Q: What does optB86b-vdW on r2SCAN geometries give for Na migration by the vacancy mechanism in RuSi (space group Pm-3m) (on Si's site, paired with a vacancy of Si) (remark: the same calculation in r2SCAN missed its lab check; may not be converged with the cell's size)?
A: The activation energy of diffusion at a fixed vacancy concentration is 2.50 eV.

Q: What does optB86b-vdW on r2SCAN geometries give for vacancy-assisted tin migration in Ni2Si (space group Pnma) (at a Ni lattice site with a paired Ni vacancy, cell axes ordered b < a < c) (remark: the same calculation in r2SCAN missed its lab check; an upper bound)?
A: The activation energy of diffusion at a fixed vacancy concentration is 0.85 eV.

Q: What does r2SCAN give for vacancy-assisted silver migration in Ni2Al3 (space group P-3m1) (occupying the Ni lattice site, associated with a missing Ni atom) (remark: this method missed its lab check; the whole cell distorts, so it may depend on the cell's size; an upper bound)?
A: The activation energy of diffusion at a fixed vacancy concentration is 2.75 eV.

Q: What does PBEsol on r2SCAN geometries give for vacancy-assisted cadmium migration in ZrB2 (space group P6/mmm) (occupying the Zr lattice site, associated with a missing Zr atom) (remark: the same calculation in r2SCAN missed its lab check; may not be converged with the cell's size)?
A: The activation energy of diffusion at a fixed vacancy concentration is 5.19 eV.

Q: What does optB86b-vdW on r2SCAN geometries give for vacancy-assisted gallium migration in RuTi (space group Pm-3m) (occupying the Ti lattice site, associated with a missing Ti atom) (remark: the same calculation in r2SCAN missed its lab check; an upper bound)?
A: The activation energy of diffusion at a fixed vacancy concentration is 2.81 eV.

Q: What does PBEsol on r2SCAN geometries give for Nb migration by the vacancy mechanism in MoSi2 (space group I4/mmm) (on Mo's site, paired with a vacancy of Mo) (remark: the same calculation in r2SCAN missed its lab check; may not be converged with the cell's size; a structure wasn't relaxed in its final electronic state; an upper bound)?
A: The activation energy of diffusion at a fixed vacancy concentration is 6.20 eV.

Q: What does PBEsol on r2SCAN geometries give for Cd migration by the vacancy mechanism in MoC (space group P-6m2) (on C's site, paired with a vacancy of C) (remark: the same calculation in r2SCAN missed its lab check; an upper bound)?
A: The activation energy of diffusion at a fixed vacancy concentration is 1.91 eV.

Task: estimate the optB86b-vdW on r2SCAN geometries result for vacancy-assisted lithium migration in NiSi2 (space group Fm-3m) (occupying the Si lattice site, associated with a missing Si atom) (remark: the same calculation in r2SCAN missed its lab check; may not be converged with the cell's size; an upper bound).
Answer: activation energy of diffusion at a fixed vacancy concentration 1.51 eV

Task: estimate the optB86b-vdW on r2SCAN geometries result for vacancy-assisted germanium migration in NbC (space group Fm-3m) (occupying the Nb lattice site, associated with a missing Nb atom) (remark: the same calculation in r2SCAN missed its lab check).
Answer: activation energy of diffusion at a fixed vacancy concentration 4.33 eV

Task: estimate the RPBE on r2SCAN geometries result for Mo migration by the vacancy mechanism in ZrC (space group Fm-3m) (on Zr's site, paired with a vacancy of Zr) (remark: the same calculation in r2SCAN missed its lab check; a lower path may be missing).
Answer: activation energy of diffusion at a fixed vacancy concentration 4.56 eV

Q: What does PBEsol on r2SCAN geometries give for vacancy-assisted sodium migration in RhAl (space group Pm-3m) (occupying the Al lattice site, associated with a missing Al atom) (remark: the same calculation in r2SCAN missed its lab check; an upper bound)?
A: The activation energy of diffusion at a fixed vacancy concentration is 2.27 eV.

Task: estimate the r2SCAN result for vacancy-assisted bismuth migration in ScAl (space group Pm-3m) (occupying the Al lattice site, associated with a missing Al atom) (remark: this method missed its lab check; the whole cell distorts, so it may depend on the cell's size; an upper bound).
Answer: activation energy of diffusion at a fixed vacancy concentration 2.26 eV